Computed values

| compound | system | theory | remark | result |
|---|---|---|---|---|
| adlayer of HfCp on Si-terminated HfSi(210) (axes b < c < a) | 2.14 nm² cell | optB88-vdW//rev-vdW-DF2 | not checked against measurements | mean formation energy per adsorbate at 0.5 per nm², against Hf(s), CH4(g) and H2(g) 4.38 eV; mean formation energy per adsorbate at 3.3 per nm², against Hf(s), CH4(g) and H2(g) 4.20 eV; mean formation energy per adsorbate at 3.7 per nm², against Hf(s), CH4(g) and H2(g) 4.17 eV; mean formation energy per adsorbate at 4.2 per nm², against Hf(s), CH4(g) and H2(g) 4.40 eV; mean formation energy per adsorbate at 4.7 per nm², against Hf(s), CH4(g) and H2(g) 4.57 eV |
| adlayer of Cp on Al/Cu-terminated η2-CuAl(001) (axes b < c < a) | 1.48 nm² cell | r2SCAN+rVV10//rev-vdW-DF2 | not checked against measurements | ΔE_f per adsorbate at 0.7 nm^-2 vs. CH4(g) and H2(g), mean 5.50 eV; ΔE_f per adsorbate at 1.4 nm^-2 vs. CH4(g) and H2(g), mean 5.60 eV; ΔE_f per adsorbate at 2.0 nm^-2 vs. CH4(g) and H2(g), mean 5.62 eV; ΔE_f per adsorbate at 2.7 nm^-2 vs. CH4(g) and H2(g), mean 5.66 eV; ΔE_f per adsorbate at 3.4 nm^-2 vs. CH4(g) and H2(g), mean 5.90 eV; ΔE_f per adsorbate at 4.1 nm^-2 vs. CH4(g) and H2(g), mean 6.04 eV |
| layer of adsorbed N(CH3)2 on the Al/Cu-terminated (101) facet of θ-CuAl2 | 1.41 nm² cell | optB88-vdW//rev-vdW-DF2 | not checked against measurements; the surface itself rearranges; may be far too high, as forms that rebuild the surface were set aside | adlayer energy of formation normalized per adsorbate, 6.4 adsorbates per nm², reference gases CH4, NH3 and H2 1.64 eV |
| adsorbed CN on the Al/Ru-terminated (110) surface of RuAl | 1.01 nm² cell | RPBE//rev-vdW-DF2 | not checked against measurements | adlayer energy of formation normalized per adsorbate, 1.0 adsorbates per nm², reference gases CH4, NH3 and H2 2.37 eV; adlayer energy of formation normalized per adsorbate, 3.0 adsorbates per nm², reference gases CH4, NH3 and H2 2.38 eV; adlayer energy of formation normalized per adsorbate, 3.9 adsorbates per nm², reference gases CH4, NH3 and H2 2.37 eV; adlayer energy of formation normalized per adsorbate, 5.9 adsorbates per nm², reference gases CH4, NH3 and H2 2.46 eV; adlayer energy of formation normalized per adsorbate, 7.9 adsorbates per nm², reference gases CH4, NH3 and H2 2.61 eV; adlayer energy of formation normalized per adsorbate, 9.9 adsorbates per nm², reference gases CH4, NH3 and H2 2.99 eV |
| Al adatom layer on the (100) face of rhodium | 1.16 nm² cell | RPBE//rev-vdW-DF2 | not checked against measurements | average formation energy per adsorbed species at 12.0 per square nanometre, referred to solid aluminum -1.28 eV; average formation energy per adsorbed species at 13.8 per square nanometre, referred to solid aluminum -1.18 eV |
| Al-terminated Ni2Al3(10-11) slab with adsorbed acac | 1.21 nm² cell, acac: acetylacetonate | r2SCAN+rVV10//rev-vdW-DF2 | not checked against measurements; the surface itself rearranges; a forced packing, past saturation | adlayer energy of formation normalized per adsorbate, 5.0 adsorbates per nm², reference gases CH4, H2O and H2 4.87 eV |
| layer of C atoms on the Al-terminated (110) facet of D0₂₃-type ZrAl3 | 1.47 nm² cell | rev-vdW-DF2 | not checked against measurements; lies above a mixture of thinner and denser layers in rev-vdW-DF2 | ΔE_f per adsorbate at 2.0 nm^-2 vs. CH4(g) and H2(g), mean 2.00 eV |